{"formula": "PtZnC4N4", "sg": "P42/mcm", "xc": "HISS", "volume [Å³/atom]": 19}
{"formula": "BaRh2GeAs", "sg": "I4mm", "case": "+3% biaxial strain in the (001) plane", "xc": "r2SCAN+SOC", "volume [Å³/atom]": 22}
{"formula": "monoclinic N3NbTiV", "sg": "Cm", "xc": "PET-OMAD-S (machine-learned potential)", "shear modulus (Hill average) [GPa]": 201.7, "Young's modulus (Hill average) [GPa]": 489.5, "Poisson's ratio (Hill average)": 0.214, "longitudinal speed of sound in a polycrystal [km/s]": 9.028, "transverse speed of sound in a polycrystal [km/s]": 5.447, "elastic Debye temperature [K]": 846.1}
{"formula": "triclinic C2O2RbS4Sc", "sg": "P-1", "xc": "HSE12s", "theoretical band gap [eV]": 2.5}